Task: estimate the optB88-vdW//rev-vdW-DF2 result for the elementary step CH₂CC* + * → CHCC* + H* on Co(0001) (remark: not checked against measurements).
Answer: reaction energy E_rxn, non-interacting separate adsorbates 0.21 eV

Q: What does ωB97M-V//r2SCAN+rVV10 give for the reaction N-[C4H8O]* + Hf(OtBu)4 → N-Hf(OtBu)3* + [C4H8O]OtBu* (Hf(OtBu)4 = tetrakis(tert-butoxo)hafnium) at a full inhibitor layer of butanal (bound by butanal → C4H8O*; 0.9 per nm²) on amorphous Si₃N₄, surface groups: 4.3 NH₂/nm² + 4.3 NH/nm² (1.16 nm² supercell) (remark: not checked against measurements; its edge-sharing tetrahedra may be unusually reactive; one patch of a glass that a learned potential made; the slab has a lower form)?
A: The reaction energy from the separated reactants to the adsorbed products is -0.22 eV.

Q: What does r2SCAN+rVV10 give for the reaction MoCl5 → MoCl4* + Cl* at a full inhibitor layer of trimethoxy(propyl)silane (bound by Si(nPr)(OMe)3 → SiC6H15O3* + ½ H2; 1.9 per nm²), less one molecule per cell, on bare ruthenium(0001) (1.57 nm² supercell) (remark: not checked against measurements; other bonds change too)?
A: The reaction energy from the separated reactants to the adsorbed products is -6.70 eV.

Q: What does optB88-vdW//r2SCAN+rVV10 give for the reaction O-H* + Ti(NMe2)4 → O-Ti(NMe2)3* + HNMe2 (Ti(NMe2)4 = tetrakis(dimethylamido)titanium) at a full inhibitor layer of bis(dimethylamino)dimethylsilane (bound by SiMe2(NMe2)2 + H* → SiC4H12N* + C2H7N; 2.1 per nm²) on amorphous SiO2 with 4.1 OH per nm² (1.45 nm² cell) (remark: not checked against measurements; one patch of a glass that a learned potential made; the slab has a lower form)?
A: The reaction energy from the separated reactants to the adsorbed products is -0.80 eV and the reaction energy to the fully separated products, referenced to the separated reactants is -0.76 eV.